DFT results

MgMo2Si2 [No. 127], W_Mo defect, site fraction 1/12 | r2SCAN | density of states within about 0.4 eV of the Fermi level: 0.190 states/eV per atom
In2Al2N3P [No. 6], neutral V_Al defect (next to 3 N and 1 P), 32-atom host supercell | r2SCAN+SOC | density of states within about 0.4 eV of the Fermi level: 0.241 states/eV per atom
RuPt2NiAl4 [No. 139] | r2SCAN | density of states within about 0.4 eV of the Fermi level: 0.322 states/eV per atom
La2RuPt3As4 [No. 115], neutral La_Pt defect (4-fold site), 30-atom host supercell | PBEsol | density of states within about 0.4 eV of the Fermi level: 0.453 states/eV per atom
Co10NiCu [No. 156], Ru_Co defect (site 2 of 10), x_Ru = 10% | HSE06 | density of states within about 0.4 eV of the Fermi level: 0.343 states/eV per atom | spin polarisation near the Fermi level: -17.59 % | net spin moment of the cell: 19.04 μB | largest spin moment on one atom: 2.106 μB
Ca2Ir4Ga3Sn [No. 115], neutral V_Ir defect (site 1 of 3), 30-atom host supercell | HSE06 | density of states within about 0.4 eV of the Fermi level: 0.338 states/eV per atom
Ti3WCu2 [P4/mmm], Pd substituting for Cu, 25% Pd | r2SCAN | density of states within about 0.4 eV of the Fermi level: 1.035 states/eV per atom
Rh7Ni [No. 71] | r2SCAN | density of states within about 0.4 eV of the Fermi level: 1.209 states/eV per atom | spin polarisation near the Fermi level: -6.76 % | largest spin moment on one atom: 1.129 μB
SrPtIn [No. 157], Pb_In defect, site fraction 1/9 | r2SCAN | density of states within about 0.4 eV of the Fermi level: 0.463 states/eV per atom
1T-NbSe2 [P-3m1], Zr substituting for Nb, 25% Zr | HSE06 | density of states within about 0.4 eV of the Fermi level: 0.423 states/eV per atom
TaNbMoP3 [No. 38], Hf_Nb defect, site fraction 1/5 | r2SCAN | density of states within about 0.4 eV of the Fermi level: 0.265 states/eV per atom
Fe3Al [Fm-3m] | LDA | density of states within about 0.4 eV of the Fermi level: 1.198 states/eV per atom | spin polarisation near the Fermi level: -2.40 % | largest spin moment on one atom: 2.184 μB [experiment: ordered moment = 1.46 μB (for Fe, Fe II site, average)]
AgSbH6 [No. 225] | WC | density of states within about 0.4 eV of the Fermi level: 0.133 states/eV per atom
CoPtNiAl3 [No. 123], Li_Ni defect, site fraction 1/8 | r2SCAN | density of states within about 0.4 eV of the Fermi level: 0.399 states/eV per atom
SnSbAs2 [No. 160], Bi_Sn defect, x_Bi = 25% | LDA | density of states within about 0.4 eV of the Fermi level: 0.369 states/eV per atom
TiTaCr [No. 74] | HSE06 | density of states within about 0.4 eV of the Fermi level: 0.625 states/eV per atom